* Sr2Au3Ga4Bi (#115), V_Ga^0 (site 1 of 3), 30-atom cell: r2SCAN+D4 density of states within about 0.4 eV of the Fermi level 0.412 states/eV per atom